Computed values

At the r2SCAN meta-GGA level, Ti3TlN in Pm-3m shows a magnetic moment of 0.00 μB per atom.
According to r²SCAN+rVV10, ZrBr2Cl2 in Cmmm has a static dielectric constant of 18.1.
At the r²SCAN+rVV10 level, Tl3TaO4 in P6_3 shows a formation energy of -1.75 eV per atom.
According to r²SCAN+rVV10, Rb2Hg3Se4 in Cm has a volume of 29.8 Å³ per atom.
At the HSE06 hybrid DFT level, Cs2ZrO3 in Cmcm shows a volume of 21.9 Å³ per atom.
At the r2SCAN meta-GGA level, RbZr3C2O2 in R-3m shows a magnetic moment of 0.00 μB per atom.
At the DD-r²SCANH with spin-orbit coupling level, Cs2ZrF6 in P-3m1 shows a calculated band gap of 12.55 eV.
At the phonons alone in PBEsol, at 300 K level, YNiCu4 in P-6m2 shows a mean free path of electrons at 300 K of 10.6 nm.